* C3 Ga3 Mo4 Y2 (C2/c): DFT-r2SCAN dNN(Mo–C) 2.08 Å, dNN(Y–C) 2.47 Å, closest Ga–Ga contact distance 2.74 Å
* Ba3Ni7B2 (R-3m): DFT-r2SCAN dNN(Ni–B) 2.04 Å, closest Ni–Ni contact distance 2.56 Å, dNN(Ba–Ni) 3.01 Å
* Hg1 I4 In1 Rb1 (C2/m): r2SCAN+rVV10 dNN(In–I) 2.72 Å, closest Hg–Hg contact distance 3.30 Å, dNN(Rb–I) 3.65 Å
* Al5 Sc2 Zr1 (I4/mmm): DFT-r2SCAN dNN(Sc–Al) 2.87 Å, dNN(Zr–Al) 2.90 Å
* Ca3 In2 Mg1 (P4/mmm): DFT-r2SCAN dNN(Ca–In) 3.30 Å, dNN(Ca–Mg) 3.43 Å
* Pt5 Si1 Sn1 (P4/mmm): DFT-r2SCAN dNN(Pt–Si) 2.46 Å, dNN(Pt–Sn) 2.81 Å
* K2Dy4Cu4S9 (C2/m): DFT-r2SCAN dNN(Cu–S) 2.33 Å, dNN(Dy–S) 2.67 Å, dNN(K–S) 3.14 Å
* Ca1 F6 Hf1 (Fm-3m): DFT-r2SCAN dNN(Hf–F) 2.00 Å, dNN(Ca–F) 2.25 Å
* C1 N2 O1 Zr6 (R3): DFT-r2SCAN dNN(Zr–C) 2.27 Å, dNN(Zr–N) 2.27 Å, dNN(Zr–O) 2.31 Å
* beta-zinc pyrovanadate (C2/m): DFT-r2SCAN dNN(V–O) 1.69 Å, dNN(Zn–O) 1.99 Å
* RbLi2OsCl8 (P-1): r2SCAN+rVV10 dNN(Li–Cl) 2.25 Å, dNN(Os–Cl) 2.28 Å, dNN(Rb–Cl) 3.42 Å
* PtAlTaO6 (P42nm): DFT-r2SCAN dNN(Al–O) 1.89 Å, dNN(Ta–O) 1.96 Å, dNN(Pt–O) 2.00 Å
* Ge1 La6 Sb2 (Amm2): r2SCAN+rVV10 dNN(La–Ge) 3.08 Å, dNN(La–Sb) 3.30 Å, closest La–La contact distance 3.39 Å
* Tl3HoSc2Te6 (C2/m): r2SCAN+rVV10 dNN(Sc–Te) 2.95 Å, dNN(Ho–Te) 3.04 Å, dNN(Tl–Te) 3.37 Å
* YCu8Ga4 (I4/mmm): DFT-r2SCAN closest Cu–Cu contact distance 2.46 Å, dNN(Cu–Ga) 2.47 Å, dNN(Y–Cu) 3.01 Å
* Be2 Cs1 Cu1 F8 (R-3): DFT-r2SCAN dNN(Be–F) 1.49 Å, dNN(Cu–F) 1.89 Å, dNN(Cs–F) 3.01 Å
* Cu7 Si2 Zn1 (I4/mmm): DFT-r2SCAN dNN(Cu–Si) 2.34 Å, closest Cu–Cu contact distance 2.52 Å, dNN(Cu–Zn) 2.52 Å
* Cu1 F6 Tl2 Zn1 (I4/mmm): r2SCAN+U dNN(Cu–F) 1.93 Å, dNN(Zn–F) 1.95 Å, dNN(Tl–F) 2.86 Å
* Mn2 Nb1 O8 Zr1 (Cmmm): r2SCAN+U dNN(Mn–O) 1.94 Å, dNN(Nb–O) 1.97 Å, dNN(Zr–O) 2.07 Å
* Cl4 F2 Mn1 Rb2 (I4/mmm): r2SCAN+U+rVV10 dNN(Mn–F) 1.81 Å, dNN(Mn–Cl) 2.29 Å, dNN(Rb–Cl) 3.35 Å
* Rb2ZrSi2O7 (P21/m): DFT-r2SCAN dNN(Si–O) 1.61 Å, dNN(Zr–O) 2.08 Å, dNN(Rb–O) 2.91 Å
* Ba2 Pt1 Si1 (Amm2): DFT-r2SCAN dNN(Pt–Si) 2.40 Å, dNN(Ba–Si) 3.25 Å, dNN(Ba–Pt) 3.30 Å
* TiV2 (P63/mmc): DFT-r2SCAN closest V–V contact distance 2.48 Å, dNN(Ti–V) 2.85 Å
* Ge2 Ni3 Y2 (C2/m): DFT-r2SCAN dNN(Ni–Ge) 2.40 Å, dNN(Y–Ni) 2.85 Å